Task: estimate the r2SCAN meta-GGA result for cleavage through a sheet of Zn on Ir sites in the (111) plane of Ir (space group Fm-3m) (3.91 Zn per nm² or 1 per 4 primitive cells of the plane, neutral cell, cut between atomic planes 2.22 Å apart) (remark: this method missed its lab check).
Answer: change in relaxed ideal work of fracture per Zn atom (energy at the new surface minus that in the bulk, negative if embrittling) -0.26 eV and change in relaxed work of separation ΔW_sep/W_sep,0 relative to the pure crystal -3.2 %